DFT results

HISS gives Au7Li (space group I4/mmm) (on the lattice of Au7Cu) a computed band gap of 0.0 eV.